Computed values

Task: estimate the MACE-MPA-0 (machine-learned potential) result for AcHO2 (P21/m, #11) (remark: without LO-TO splitting).
Answer: highest zone-center phonon frequency 3722 cm-1

Task: estimate the DFT (PBEsol) result for FeMn4Ni4Pt (P4mm, #99) (remark: without LO-TO splitting).
Answer: highest zone-center phonon frequency 291 cm-1

Task: estimate the MACE-MPA-0 (machine-learned potential) result for CoPt2Pd (P4/mmm) (remark: without LO-TO splitting).
Answer: highest zone-center phonon frequency 209 cm-1

Q: What does EAM (force field) give for CoCu5Ti6 (C2/m, #12) (remark: without LO-TO splitting)?
A: The highest zone-center phonon frequency is 293 cm-1.

Q: What does DFT (PBEsol) give for Au2CaIn (P63/mmc, #194) (remark: without LO-TO splitting)?
A: The highest zone-center phonon frequency is 201 cm-1.

Task: estimate the MACE-MPA-0 (machine-learned potential) result for MnN3SrZr (P21/m, #11) (remark: without LO-TO splitting).
Answer: highest zone-center phonon frequency 626 cm-1

Task: estimate the DFT (PBEsol) result for InNiPdZn (F-43m, #216) (remark: without LO-TO splitting).
Answer: highest zone-center phonon frequency 192 cm-1

Task: estimate the PET-OMat-S (machine-learned potential) result for AsCu3Te4 (Pmn21, #31) (remark: without LO-TO splitting).
Answer: highest zone-center phonon frequency 181 cm-1

Q: What does DFT (LDA) give for LaYBi2 (R-3m) (remark: without LO-TO splitting)?
A: The highest zone-center phonon frequency is 161 cm-1.

Q: What does DFT (PBEsol) give for Co2ScTi (Fm-3m, #225) (remark: without LO-TO splitting)?
A: The highest zone-center phonon frequency is 292 cm-1.

Task: estimate the DFT (PBEsol) result for Sn7Ti10 (P-31m, #162) (remark: without LO-TO splitting).
Answer: highest zone-center phonon frequency 297 cm-1

Q: What does DFT (r2SCAN) give for Co3Nb (R-3m, #166) (remark: without LO-TO splitting)?
A: The highest zone-center phonon frequency is 294 cm-1.

Q: What does DFT (PBEsol) give for AuCa4Zn (P4/mmm, #123) (remark: without LO-TO splitting)?
A: The highest zone-center phonon frequency is 187 cm-1.

Task: estimate the rev-vdW-DF2 result for BaSSe (Cmcm, #63) (remark: without LO-TO splitting).
Answer: highest zone-center phonon frequency 345 cm-1

Q: What does DFT (PBEsol) give for ordered Ga0.5Al0.5Sb (Pca21, #29) (remark: without LO-TO splitting)?
A: The highest zone-center phonon frequency is 290 cm-1.

Q: What does MACE-MPA-0 (machine-learned potential) give for HfTa2Al2 (P4/mbm) (remark: without LO-TO splitting)?
A: The highest zone-center phonon frequency is 366 cm-1.